[DFT-LDA] Li2Ag3In3 (Cm, monoclinic) (remark: doubtful: it includes the strain energy of another functional's geometry): formation energy from the elements = -0.19 eV atom⁻¹